* monoclinic In2GeSe4 (space group No. 12), Cl-on-Se substitution: a hydrogen-like model (on r2SCAN+rVV10's band mass) (remark: a hydrogen-like estimate) min(ET − EV, EC − ET) for the deepest defect level in HSE06 0.00 eV, HSE06 chlorine donor ionization energy 0.00 eV